A Pd-for-Al substitution (PdAl) in Al1 Ni1 (Pm-3m, cubic) was studied in GGA-PBEsol (remark: not checked against measurements), where its formation energy relative to that of Pd's most stable site (extreme Ni-rich limit, where a native defect costs no energy) equals 0.00 eV, its formation energy relative to that of Pd's most stable site (extreme Al-rich limit, where a native defect costs no energy) equals 1.90 eV and its formation energy relative to that of Pd's most stable site (chemical potentials midway between their two extremes) equals 0.90 eV.
A Pd-for-Mo substitution (PdMo) in Mo1 Si2 (I4/mmm, tetragonal) was studied in RPBE (remark: not checked against measurements), where its formation energy relative to that of Pd's most stable site (extreme Mo-rich limit, where a native defect costs no energy) equals 3.42 eV, its formation energy relative to that of Pd's most stable site (extreme Si-rich limit, where a native defect costs no energy) equals 0.00 eV and its formation energy relative to that of Pd's most stable site (chemical potentials midway between their two extremes) equals 0.00 eV.